We ran r2SCAN meta-GGA on W substituting for In, with H added, near the a-HfO2/a-In3GaZn2O8 interface (at a depth of 6.6 Å in amorphous In3GaZn2O8 from interface 1) (remark: one site in one model; this method missed its lab check) and found that its O-H bond length (charge state +4) is 0.970 Å, its harmonic O-H stretch wavenumber (charge state +4) is 3686 cm-1, its anharmonic O-H stretch wavenumber (charge state +4) is 3505 cm-1, its harmonic O-D stretch wavenumber (charge state +4) is 2683 cm-1 and its anharmonic O-D stretch wavenumber (charge state +4) is 2587 cm-1.

We ran PBEsol ΔSCF on r²SCAN geometries on a vacancy of Ti next to interstitial H in rutile TiO2 (P42/mnm) (charge -3, atom: O with 2 Ti at 1.80 to 1.81 Å, 2.1 Å from the defect) (remark: such values missed their lab check) and found that its core-level O 1s binding-energy shift (relative to the perfect crystal) is -0.35 eV.

When pivalic acid adsorbed on amorphous Al2O3 surface bearing 7.2 OH groups per nm² (1.11 nm² supercell) is calculated with HSE06-D3(BJ)//r²SCAN+rVV10 (remark: not checked against measurements; includes a surface proton's move; one patch of a glass that a learned potential made; the slab has a lower form), the molecular adsorption energy (negative if bound) is -1.56 eV.

We ran HSE06-D3(BJ)//r²SCAN+rVV10 with a CCSD(T) cluster correction on the reaction N-H* + SiH3(NMe2) → N-SiH3* + HNMe2 (first ligand exchange) on β-phase Si3N4(0001) at coverages of 6.0 NH2 nm⁻² and 6.0 NH nm⁻² (1.50 nm² supercell) (remark: not checked against measurements) and found that its adsorption energy before reaction (negative if bound) is -0.42 eV, its reaction energy (from the separated reactants to the separated products) is -0.42 eV, its reaction energy (from the separated reactants to the adsorbed products, before desorption) is -0.67 eV and its desorption energy of the gaseous product is 0.25 eV.

We ran ωB97M-V//r²SCAN+rVV10 on the reaction Si(nBu)(OH)3 → C4H11O3Si* + H* (by O-H scission, opening one of the surface's Si-O bonds; Si(nBu)(OH)3 = butyltrihydroxysilane) on methylated amorphous SiO2 (a model of SiOCH), with 2.8 Si-CH3 and 1.4 OH per nm² (1.45 nm² cell) (remark: not checked against measurements; one patch of a glass that a learned potential made; the slab may have a lower form) and found that its reaction energy (from the separated reactants to the adsorbed products) is -1.56 eV.

When the elementary step Co(PF3)* → Co* + PF3* on the Si-terminated CoSi2(111) slab is calculated with rev-vdW-DF2 (remark: this method missed its lab check; the barrier may be too low, as DFT didn't follow the whole path), the activation barrier from the adsorbed reactant is 1.72 eV.

We ran r2SCAN meta-GGA on the (H_i–H_i) defect complex in hexagonal GaN (charge state 0) and found that its Bader charge of Ga (mean over 3 atoms 2.1 Å from the defect's centre) is 1.63 e, its Bader charge of N (mean over 3 atoms 2.2 Å from the defect's centre) is -1.60 e, its Bader charge of N (mean over 3 atoms 2.4 Å from the defect's centre) is -1.61 e, its Bader charge of Ga (mean over 3 atoms 2.6 Å from the defect's centre) is 1.61 e and its Bader charge of Ga (mean over 2 atoms 3.9 Å from the defect's centre) is 1.61 e.

We ran PBEsol + Boltzmann transport with a constant mean free path on B2CLuNi2 (I4/mmm, No. 139) (cell and coordinates from the r²SCAN meta-GGA) (remark: the same calculation in r2SCAN missed its lab check) and found that its apparent carrier density from the size of the mean Hall coefficient at 295 K is 2.22 ×10²² cm⁻³ and its Hall mobility at 295 K per nm of mean free path is 2.86 cm²/(V s).

When AuAl2 (Fm-3m) (fluorite-type structure, in tension along [110], other stresses relaxed) is calculated with r2SCAN meta-GGA, the transverse strain (perpendicular to the load and to [001], at 15% tensile strain) is -0.7 %, the transverse strain (perpendicular to the load and to [001], at 17.5% tensile strain) is -1.0 %, the transverse strain (perpendicular to the load and to [001], at 20% tensile strain) is -1.3 %, the transverse strain (perpendicular to the load and to [001], at 22.5% tensile strain) is -1.7 % and the transverse strain (perpendicular to the load and to [001], at 25% tensile strain) is -2.3 %.

When gaseous ZrCl(OEt)⁻ (doublet, anion of: chloro(ethoxo)zirconium) is calculated with ωB97X-D3(BJ), the Zr-Cl distance is 2.455 Å, the Zr-O distance is 1.951 Å and the Cl-Zr-O angle is 179 degrees.

When a freestanding (110) thin film (t = 0.68 nm) of Si2W (I4/mmm, No. 139) (3-atomic-layer slab, ordered N adsorption on the top side at a coverage of 5.6 × 10¹⁴ atoms/cm², conduction along [1-1-1] at 300 K) is calculated with r2SCAN meta-GGA (remark: not checked against measurements), the ballistic conductance per width (Fermi level shifted by -0.2 eV) is 6.38 G₀/nm, the ballistic conductance per width (Fermi level shifted by -0.1 eV) is 5.89 G₀/nm, the ballistic conductance per width (Fermi level shifted by +0.1 eV) is 5.69 G₀/nm and the ballistic conductance per width (Fermi level shifted by +0.2 eV) is 4.64 G₀/nm.

We ran CCSD(T)//ωB97X-D3(BJ) on the gas-phase formation of CH3SiCl(CH3)SiH3 and SiH3CH3 from SiCl(CH3)3 and Si2H6 by silylation (remark: not checked against measurements) and found that its reaction enthalpy at 298 K is 15.4 kJ/mol.